Computed values

Calculations on the (11-23) surface of ScTi2Mo2Tc2 (R-3m) with DFT-r2SCAN yield an electron work function of 3.8 eV.